Calculated properties

orthorhombic MnN2H4SO4 (Pccn) / DFT (r2SCAN) / electrons per atom (filled shells, Mn 3d): 5.2 / band centre from the valence band top (filled shells, Mn 3d): -2.03 eV / electrons per atom (filled shells, N 2p): 3.9 / band centre from the valence band top (filled shells, N 2p): -6.80 eV / electrons per atom (filled shells, H 1s): 0.4 / band centre from the valence band top (filled shells, H 1s): -8.13 eV
hexagonal AuPd3YB (P6/mmm) / DFT (r2SCAN) / electrons per atom (filled shells, B 2p): 2.4 / band centre from the Fermi level (filled shells, B 2p): -4.83 eV
triclinic ZnC8O4F4·4H2O (P-1) / r2SCAN+rVV10 / electrons per atom (filled shells, Zn 3d): 10 / band centre from the valence band top (filled shells, Zn 3d): -3.84 eV / electrons per atom (filled shells, H 1s): 0.4 / band centre from the valence band top (filled shells, H 1s): -7.41 eV / electrons per atom (filled shells, C 2p): 2.1 / band centre from the valence band top (filled shells, C 2p): -5.40 eV
Sc2SbP (R-3m) / DFT (r2SCAN) / electrons per atom (filled shells, Sc 3d): 1.8 / band centre from the Fermi level (filled shells, Sc 3d): -2.45 eV / electrons per atom (filled shells, Sb 5s): 1.6 / band centre from the Fermi level (filled shells, Sb 5s): -9.23 eV / electrons per atom (filled shells, Sb 5p): 3.9 / band centre from the Fermi level (filled shells, Sb 5p): -2.36 eV
monoclinic InBi4S7 (Cm) / r2SCAN+rVV10 / electrons per atom (filled shells, Bi 6s): 2.0 / band centre from the Fermi level (filled shells, Bi 6s): -11.64 eV / electrons per atom (filled shells, Bi 6p): 2.2 / electrons per atom (filled shells, In 5s): 1.0 / band centre from the Fermi level (filled shells, In 5s): -7.23 eV / electrons per atom (filled shells, In 5p): 1.5
monoclinic Zr6C2ON3 (C2/m) / DFT (r2SCAN) / electrons per atom (filled shells, Zr 4d): 2.6 / band centre from the Fermi level (filled shells, Zr 4d): -4.06 eV / electrons per atom (filled shells, C 2p): 3.3 / band centre from the Fermi level (filled shells, C 2p): -3.73 eV / electrons per atom (filled shells, O 2p): 5.0 / band centre from the Fermi level (filled shells, O 2p): -6.58 eV
hexagonal Ga3La2Ge (P-6m2) / DFT (r2SCAN) / electrons per atom (filled shells, La 5d): 2.1 / band centre from the Fermi level (filled shells, La 5d): -1.85 eV / electrons per atom (filled shells, La 4f): 0.1 / band centre from the Fermi level (filled shells, La 4f): -1.59 eV / electrons per atom (filled shells, Ga 4s): 1.0 / band centre from the Fermi level (filled shells, Ga 4s): -6.82 eV
rhombohedral Bi3O4F (R-3m) / DFT (r2SCAN) / electrons per atom (filled shells, Bi 6s): 1.8 / band centre from the valence band top (filled shells, Bi 6s): -8.28 eV / electrons per atom (filled shells, Bi 6p): 1.3 / band centre from the valence band top (filled shells, Bi 6p): -3.72 eV / electrons per atom (filled shells, O 2p): 5.0 / band centre from the valence band top (filled shells, O 2p): -2.51 eV